Computed values

SevenNet-l3i5 (machine-learned potential) gives Ba2TiPbO6 [P4/mmm] an elastic constant C44 of 73.16 GPa, a VRH Poisson's ratio of 0.237, a speed of sound (longitudinal, polycrystalline) of 5.619 km s⁻¹, a polycrystalline transverse sound velocity of 3.301 km s⁻¹ and a Debye temperature (elastic) of 443.8 K.